pyrite-type cobalt ditelluride, (110) face, 8.9 Å thin film; PBE; vacuum work function 4.67 eV
AgAuCd2Sb2 (R3m), (11-20) surface, 7.1 Å film; PBE; vacuum work function 4.48 eV
tellurium-I, (0001) face, 11.9 Å thin film; RPBE+D3; vacuum work function 5.39 eV; vs measured: Te (hexagonal, P3121): work function 4.95 eV
InLi (Pm3̄m, No. 221), (110) face, 4.7 Å thin film; r²SCAN+D4; vacuum work function 3.57 eV
CN₅Ti₆ (C2/m, No. 12), (100) face, 4.5 Å thin film; PBEsol; vacuum work function 3.01 eV
Th2Cu, (101) film, about 9 Å thick, with Au for the outermost Cu; LDA; vacuum work function 3.63 eV
CoRu₃ (C2/m, No. 12), (001) face, 4.6 Å thin film; PBEsol; vacuum work function 5.02 eV
B₂Ir₂Zn (I4/mmm, No. 139), (101) face, 5.8 Å thin film; PBEsol; vacuum work function 4.69 eV
ReSb₄ (P1̄, No. 2), (010) face, 12.9 Å thin film; PBEsol; vacuum work function 4.52 eV
α-nickel monosulfide, (101̄0) face, 5.9 Å thin film; PBEsol; vacuum work function 5.41 eV
rock-salt LuBi (Fm-3m), (001) surface, 15.5 Å film; PBE; vacuum work function 3.98 eV
HfVS4 (P2/m), sheet, 2 layers; LDA; vacuum work function 5.99 eV
TaNbC2 (P-6m2), (11-20) surface, 4.6 Å film; PBE; vacuum work function 3.92 eV
NbW (Cmmm, No. 65), (100) face, 6.4 Å thin film; WC; vacuum work function 3.29 eV
Hf₂Pd, (100)-oriented film, approximately 8 Å thick, with Ag on the outermost Pd sites; PBE; vacuum work function 2.99 eV
Ga₃P₂Sb (Imm2, No. 44), (010) face, 6.1 Å thin film; RPBE; vacuum work function 4.41 eV
Au₄Ti (I4/m, No. 87), (110) face, 9.1 Å thin film; r2SCAN; vacuum work function 4.89 eV
ordered Sc₀.₅In₀.₅N (R3̄m, No. 166), (101̄0) face, 5.6 Å thin film; PBEsol; vacuum work function 4.60 eV
SbScTe₃, Pb_Sc in a sheet, substituted fraction x = 1/4; HSE06 (remark: doubtful); vacuum work function 5.45 eV
CdI2-type ferrous bromide (P3̄m1, No. 164), two-dimensional crystal, 1 monolayer; PBE; vacuum work function 5.10 eV
Bi₂SSb₂SeTe₄, neutral V_Te (site 2 of 4) in a sheet, calculated in a cell of 20 atoms; AM05 (remark: doubtful); vacuum work function 5.00 eV
ordered TaS₀.₅Se₁.₅ (Pm, No. 6), two-dimensional crystal, 1 monolayer; LDA (remark: doubtful); vacuum work function 5.79 eV
NiPtSi₂ (P4mm, No. 99), (110) face, 6.9 Å thin film; PBEsol; vacuum work function 5.03 eV
ordered Zr₀.₅Ti₀.₅Si (Pmn2₁, No. 31), (100) face, 5.6 Å thin film; PBE; vacuum work function 3.63 eV